Calculated properties

compound; space group; system; theory; surface energy σ [J/m^2]
SrLaAgS3; Pnma; (100) surface; r2SCAN; 0.7
Dy3NSe3; Pnma; (101) surface plane; r2SCAN+D4; 0.6
TiP; P63/mmc; (10-11) surface plane; r2SCAN; 1.6
Co16Si15As; Fm-3m; (111) surface; r2SCAN; 1.2
HfSb; P213; (100) surface plane; r2SCAN; 1.1
Eu4Sb2O; I4/mmm; (001) surface; r2SCAN+rVV10; 0.6
CaZn7Te8O32; C2; (021) surface; r2SCAN; 0.8
ordered Hf0.5Zr0.5Tc; Fm-3m; (210) surface plane; r2SCAN; 2.7